Computed values

formula  space group  system  method  average σ_iso(¹⁷O) [ppm]  site-to-site variation in ¹⁷O isotropic magnetic shielding [ppm]
monoclinic YBiO4  P2/c  element: O  r²SCAN-L  -226  43